1. Zn at the Σ7 (321)[-111] symmetric tilt grain boundary in fcc Cu, substituting for Cu 0.7 Å from the boundary plane, one solute atom per 0.96 nm²: r²SCAN (remark: this method missed its lab check) segregation energy from a substitutional site in bulk Cu (negative if bound) -0.06 eV